Computed values

According to r²SCAN, a (001) surface slab of Fe4Zn3 (about 10 Å thick ({100} on the underlying cubic axes), with In for the outermost Zn) has a density of states within about 0.2 eV of the Fermi level of 0.801 states/eV per atom, a spin polarisation near the Fermi level of -54.60 % and a largest spin moment on one atom of 2.758 μB. According to SOGGA, the (110) surface of HfZr4Zn5 in P4/mmm (7.0 Å film) has a density of states within about 0.2 eV of the Fermi level of 1.046 states/eV per atom.